PBE gives an Al2 As1 B1 P2(100) slab (Imm2) (7.3 Å slab) an ionization energy of 5.5 eV. PBE predicts that a potassium iodide(110) slab (Pm-3m) (9.2 Å slab) has an ionization energy of 5.0 eV. Measurements on KI (Fm-3m) find an ionisation energy of 7.19 eV (photoelectric threshold).